r2SCAN with a full core hole predicts that an O atom (neighbours Ga at 1.82 Å (which has 4 O), Zn at 1.95 Å (5 O), Zn at 2.00 Å (4 O)) in amorphous multicomponent oxide with In, Ga and Zn cations in a mole ratio of 5:1:3 (non-defective cell, melt-quench realization 4, spectrum broadened by 1 eV, photon energies calibrated using the experimental ZnO peak) (remark: such values missed their lab check; a learned potential made the glass) has an onset of the O K-edge absorption (where the cross-section reaches 0.25 Mb) of 531.98 eV, a centroid of the O K-edge absorption (over 528 to 548 eV) of 538.60 eV, a peak energy of the O K-edge absorption (1st of 3 peaks) of 534.1 eV, a peak energy of the O K-edge absorption (2nd of 3 peaks) of 537.2 eV and a peak energy of the O K-edge absorption (3rd of 3 peaks) of 542.6 eV. r2SCAN with half a core hole gives an O atom (neighbours Ga at 1.83 Å (which has 4 O), Zn at 2.02 Å (5 O), In at 2.06 Å (5 O)) in amorphous InGaZnO4 (non-defective cell, melt-quench realization 5, spectrum broadened by 1 eV, photon energies calibrated using the experimental ZnO peak) (remark: such values missed their lab check; a learned potential made the glass) an onset of the O K-edge absorption (where the cross-section reaches 0.25 Mb) of 531.51 eV, a centroid of the O K-edge absorption (over 528 to 548 eV) of 538.73 eV, a peak energy of the O K-edge absorption (1st of 2 peaks) of 533.1 eV and a peak energy of the O K-edge absorption (2nd of 2 peaks) of 538.4 eV. r2SCAN with a full core hole predicts that an O atom (neighbours Ga at 1.85 Å (which has 4 O), Ga at 1.96 Å (4 O), Zn at 2.05 Å (4 O), Zn at 2.13 Å (5 O)) in amorphous multicomponent oxide with In, Ga and Zn cations in a mole ratio of 1:3:6 (non-defective cell, melt-quench realization 1, spectrum broadened by 1 eV, photon energies calibrated using the experimental ZnO peak) (remark: such values missed their lab check; a learned potential made the glass) has an onset of the O K-edge absorption (where the cross-section reaches 0.25 Mb) of 532.83 eV, a centroid of the O K-edge absorption (over 528 to 548 eV) of 538.60 eV, a peak energy of the O K-edge absorption (1st of 2 peaks) of 535.3 eV and a peak energy of the O K-edge absorption (2nd of 2 peaks) of 543.5 eV. r2SCAN with half a core hole gives an O atom (neighbours Ga at 1.87 Å (which has 4 O), In at 2.11 Å (5 O), In at 2.22 Å (5 O)) in amorphous In-Ga-Zn oxide (In:Ga:Zn = 10:1:1) (defect-free, quenched sample 1, 1 eV broadening, energy scale calibrated to ZnO's measured peak) (remark: such values missed their lab check; a learned potential made the glass) an onset of the O K-edge absorption (where the cross-section reaches 0.25 Mb) of 531.55 eV, a centroid of the O K-edge absorption (over 528 to 548 eV) of 538.31 eV, a peak energy of the O K-edge absorption (1st of 3 peaks) of 533.2 eV, a peak energy of the O K-edge absorption (2nd of 3 peaks) of 535.3 eV and a peak energy of the O K-edge absorption (3rd of 3 peaks) of 541.0 eV. LAK with a full core hole on r2SCAN geometries gives the mean spectrum of 32 random O atoms in amorphous multicomponent oxide with In, Ga and Zn cations in a mole ratio of 4:2:3 (pristine, broadened by 1 eV, energies aligned to the experimental peak of ZnO) (remark: such values missed their lab check; a learned potential made the glass) an onset of the O K-edge absorption (where the cross-section reaches 0.25 Mb) of 531.71 eV, a centroid of the O K-edge absorption (over 528 to 548 eV) of 538.49 eV and a peak energy of the O K-edge absorption (the only peak) of 534.1 eV. LAK with a full core hole on r2SCAN geometries predicts that an O atom (neighbours Ga at 1.84 Å (which has 4 O), Ga at 1.89 Å (4 O), Ga at 2.01 Å (6 O)) in amorphous Ga2O3 (defect-free, quenched sample 3, 1 eV broadening, energy scale calibrated to ZnO's measured peak) (remark: such values missed their lab check; a learned potential made the glass) has an onset of the O K-edge absorption (where the cross-section reaches 0.25 Mb) of 532.71 eV, a centroid of the O K-edge absorption (over 528 to 548 eV) of 538.89 eV, a peak energy of the O K-edge absorption (1st of 4 peaks) of 534.8 eV, a peak energy of the O K-edge absorption (2nd of 4 peaks) of 536.8 eV, a peak energy of the O K-edge absorption (3rd of 4 peaks) of 538.6 eV and a peak energy of the O K-edge absorption (4th of 4 peaks) of 545.2 eV. r2SCAN with half a core hole predicts that an O atom (neighbours Ga at 1.85 Å (which has 4 O), Ga at 1.99 Å (5 O), In at 2.24 Å (6 O), In at 2.47 Å (6 O); 2.54 Å from the defect) at an O vacancy (charge +2; the missing O was bonded to 1 In and 2 Ga; nearest metals Ga at 2.1 Å, In at 2.4 Å, Ga at 2.5 Å, Ga at 3.2 Å and Ga at 3.4 Å) in amorphous multicomponent oxide with In, Ga and Zn cations in a mole ratio of 1:2:1 (1 eV broadening, energies calibrated against the measured ZnO peak) (remark: such values missed their lab check; a learned potential made the glass) has an onset of the O K-edge absorption (where the cross-section reaches 0.25 Mb) of 532.27 eV, a centroid of the O K-edge absorption (over 528 to 548 eV) of 538.80 eV, a peak energy of the O K-edge absorption (1st of 3 peaks) of 534.4 eV, a peak energy of the O K-edge absorption (2nd of 3 peaks) of 540.1 eV and a peak energy of the O K-edge absorption (3rd of 3 peaks) of 546.3 eV. LAK with a full core hole on r2SCAN geometries predicts that an O atom (neighbours Ga at 1.88 Å (which has 4 O), Ga at 1.93 Å (5 O), Ga at 1.98 Å (5 O)) in non-crystalline In-Ga oxide of metal composition In:Ga = 1:1 (non-defective cell, melt-quench realization 2, spectrum broadened by 1 eV, photon energies calibrated using the experimental ZnO peak) (remark: such values missed their lab check; a learned potential made the glass) has an onset of the O K-edge absorption (where the cross-section reaches 0.25 Mb) of 532.60 eV, a centroid of the O K-edge absorption (over 528 to 548 eV) of 538.67 eV, a peak energy of the O K-edge absorption (1st of 3 peaks) of 535.0 eV, a peak energy of the O K-edge absorption (2nd of 3 peaks) of 537.8 eV and a peak energy of the O K-edge absorption (3rd of 3 peaks) of 541.5 eV. r2SCAN with a full core hole predicts that an O atom (neighbours Ga at 1.92 Å (which has 4 O), In at 2.07 Å (5 O), In at 2.24 Å (6 O)) in amorphous In-Ga oxide (In:Ga = 3:1) (defect-free, quenched sample 3, 1 eV broadening, energy scale calibrated to ZnO's measured peak) (remark: such values missed their lab check; a learned potential made the glass) has an onset of the O K-edge absorption (where the cross-section reaches 0.25 Mb) of 531.61 eV, a centroid of the O K-edge absorption (over 528 to 548 eV) of 537.95 eV, a peak energy of the O K-edge absorption (1st of 2 peaks) of 533.3 eV and a peak energy of the O K-edge absorption (2nd of 2 peaks) of 535.3 eV. LAK with a full core hole on r2SCAN geometries predicts that an O atom (neighbours Zn at 1.89 Å (which has 3 O), Zn at 2.05 Å (5 O), Zn at 2.06 Å (4 O), Zn at 2.15 Å (4 O); 2.86 Å from the defect) at an O vacancy (charge 0; the missing O was bonded to 4 Zn; nearest metals Zn at 1.7 Å, Zn at 1.8 Å, Zn at 2.0 Å, Zn at 2.1 Å and Zn at 2.8 Å) in amorphous multicomponent oxide with In, Ga and Zn cations in a mole ratio of 1:1:4 (1 eV broadening, energies calibrated against the measured ZnO peak) (remark: such values missed their lab check; a learned potential made the glass) has an onset of the O K-edge absorption (where the cross-section reaches 0.25 Mb) of 531.28 eV, a centroid of the O K-edge absorption (over 528 to 548 eV) of 538.38 eV, a peak energy of the O K-edge absorption (1st of 4 peaks) of 533.1 eV, a peak energy of the O K-edge absorption (2nd of 4 peaks) of 536.3 eV, a peak energy of the O K-edge absorption (3rd of 4 peaks) of 538.4 eV and a peak energy of the O K-edge absorption (4th of 4 peaks) of 544.8 eV. r2SCAN with half a core hole predicts that an O atom (of a hydroxyl; neighbours In at 2.12 Å (which has 5 O), In at 2.21 Å (6 O), Zn at 2.36 Å (5 O); H at 0.984 Å; 0.98 Å from the defect) at interstitial H (charge +1; as a hydroxyl; nearest metals Ga at 2.5 Å, In at 2.5 Å, In at 2.5 Å, Zn at 2.7 Å and In at 3.3 Å) in amorphous multicomponent oxide with In, Ga and Zn cations in a mole ratio of 4:1:1 (1 eV broadening, energies calibrated against the measured ZnO peak) (remark: such values missed their lab check; a learned potential made the glass) has an onset of the O K-edge absorption (where the cross-section reaches 0.25 Mb) of 533.22 eV, a centroid of the O K-edge absorption (over 528 to 548 eV) of 539.94 eV, a peak energy of the O K-edge absorption (1st of 4 peaks) of 534.9 eV, a peak energy of the O K-edge absorption (2nd of 4 peaks) of 537.8 eV, a peak energy of the O K-edge absorption (3rd of 4 peaks) of 539.7 eV and a peak energy of the O K-edge absorption (4th of 4 peaks) of 542.9 eV. r2SCAN with a full core hole gives an O atom (neighbours In at 2.15 Å (which has 5 O), In at 2.15 Å (5 O), In at 2.18 Å (5 O), In at 2.41 Å (5 O)) in amorphous In2O3 (defect-free, quenched sample 2, 1 eV broadening, energy scale calibrated to ZnO's measured peak) (remark: such values missed their lab check; a learned potential made the glass) an onset of the O K-edge absorption (where the cross-section reaches 0.25 Mb) of 531.25 eV, a centroid of the O K-edge absorption (over 528 to 548 eV) of 538.55 eV, a peak energy of the O K-edge absorption (1st of 3 peaks) of 532.8 eV, a peak energy of the O K-edge absorption (2nd of 3 peaks) of 537.9 eV and a peak energy of the O K-edge absorption (3rd of 3 peaks) of 544.4 eV. r2SCAN with half a core hole gives an O atom (neighbours Ga at 1.92 Å (which has 4 O), Zn at 1.99 Å (4 O), In at 2.15 Å (5 O), In at 2.48 Å (6 O); 2.55 Å from the defect) at an O vacancy (charge 0; the missing O was bonded to 2 In, 1 Ga and 1 Zn; nearest metals In at 1.4 Å, Ga at 1.7 Å, Zn at 2.5 Å, In at 2.5 Å and In at 3.7 Å) in amorphous multicomponent oxide with In, Ga and Zn cations in a mole ratio of 3:1:1 (1 eV broadening, energies calibrated against the measured ZnO peak) (remark: such values missed their lab check; a learned potential made the glass) an onset of the O K-edge absorption (where the cross-section reaches 0.25 Mb) of 531.85 eV, a centroid of the O K-edge absorption (over 528 to 548 eV) of 538.59 eV, a peak energy of the O K-edge absorption (1st of 2 peaks) of 533.8 eV and a peak energy of the O K-edge absorption (2nd of 2 peaks) of 537.4 eV. r2SCAN with a full core hole gives an O atom (neighbours Ga at 1.93 Å (which has 4 O), Zn at 1.99 Å (4 O), Zn at 2.01 Å (4 O), In at 2.32 Å (5 O)) in amorphous multicomponent oxide with In, Ga and Zn cations in a mole ratio of 1:3:2 (non-defective cell, melt-quench realization 1, spectrum broadened by 1 eV, photon energies calibrated using the experimental ZnO peak) (remark: such values missed their lab check; a learned potential made the glass) an onset of the O K-edge absorption (where the cross-section reaches 0.25 Mb) of 532.29 eV, a centroid of the O K-edge absorption (over 528 to 548 eV) of 538.37 eV, a peak energy of the O K-edge absorption (1st of 3 peaks) of 535.2 eV, a peak energy of the O K-edge absorption (2nd of 3 peaks) of 540.5 eV and a peak energy of the O K-edge absorption (3rd of 3 peaks) of 545.8 eV. r2SCAN with a full core hole gives an O atom (neighbours Ga at 1.89 Å (which has 4 O), In at 2.07 Å (4 O), In at 2.30 Å (6 O); 2.07 Å from the defect) at an O vacancy (charge +2; the missing O was bonded to 4 In; nearest metals In at 2.1 Å, In at 2.2 Å, In at 2.6 Å, In at 2.9 Å and In at 3.5 Å) in amorphous multicomponent oxide with In, Ga and Zn cations in a mole ratio of 2:1:1 (1 eV broadening, energies calibrated against the measured ZnO peak) (remark: such values missed their lab check; a learned potential made the glass) an onset of the O K-edge absorption (where the cross-section reaches 0.25 Mb) of 531.31 eV, a centroid of the O K-edge absorption (over 528 to 548 eV) of 537.96 eV, a peak energy of the O K-edge absorption (1st of 3 peaks) of 533.4 eV, a peak energy of the O K-edge absorption (2nd of 3 peaks) of 536.9 eV and a peak energy of the O K-edge absorption (3rd of 3 peaks) of 538.5 eV. LAK with a full core hole on r2SCAN geometries predicts that an O atom (neighbours Zn at 1.95 Å (which has 4 O), Zn at 1.96 Å (4 O), Zn at 1.98 Å (4 O), In at 2.30 Å (5 O)) in amorphous multicomponent oxide with In, Ga and Zn cations in a mole ratio of 5:1:6 (non-defective cell, melt-quench realization 4, spectrum broadened by 1 eV, photon energies calibrated using the experimental ZnO peak) (remark: such values missed their lab check; a learned potential made the glass) has an onset of the O K-edge absorption (where the cross-section reaches 0.25 Mb) of 532.01 eV, a centroid of the O K-edge absorption (over 528 to 548 eV) of 538.27 eV, a peak energy of the O K-edge absorption (1st of 2 peaks) of 535.2 eV and a peak energy of the O K-edge absorption (2nd of 2 peaks) of 545.1 eV. r2SCAN with half a core hole gives an O atom (of a hydroxyl; neighbours Zn at 1.97 Å (which has 5 O), In at 2.31 Å (5 O), In at 2.34 Å (5 O); H at 0.998 Å; 1.0 Å from the defect) at interstitial H (charge +1; as a hydroxyl; nearest metals Zn at 2.3 Å, Zn at 2.3 Å, In at 2.6 Å, In at 2.9 Å and In at 3.0 Å) in amorphous multicomponent oxide with In, Ga and Zn cations in a mole ratio of 3:1:2 (1 eV broadening, energies calibrated against the measured ZnO peak) (remark: such values missed their lab check; a learned potential made the glass) an onset of the O K-edge absorption (where the cross-section reaches 0.25 Mb) of 533.08 eV, a centroid of the O K-edge absorption (over 528 to 548 eV) of 539.93 eV, a peak energy of the O K-edge absorption (1st of 4 peaks) of 536.9 eV, a peak energy of the O K-edge absorption (2nd of 4 peaks) of 539.7 eV, a peak energy of the O K-edge absorption (3rd of 4 peaks) of 541.2 eV and a peak energy of the O K-edge absorption (4th of 4 peaks) of 545.9 eV. r2SCAN with half a core hole gives an O atom (neighbours Ga at 1.84 Å (which has 4 O), Ga at 1.90 Å (5 O), Zn at 1.96 Å (5 O)) in amorphous multicomponent oxide with In, Ga and Zn cations in a mole ratio of 2:1:2 (non-defective cell, melt-quench realization 3, spectrum broadened by 1 eV, photon energies calibrated using the experimental ZnO peak) (remark: such values missed their lab check; a learned potential made the glass) an onset of the O K-edge absorption (where the cross-section reaches 0.25 Mb) of 532.83 eV, a centroid of the O K-edge absorption (over 528 to 548 eV) of 539.25 eV, a peak energy of the O K-edge absorption (1st of 3 peaks) of 534.8 eV, a peak energy of the O K-edge absorption (2nd of 3 peaks) of 540.0 eV and a peak energy of the O K-edge absorption (3rd of 3 peaks) of 545.4 eV.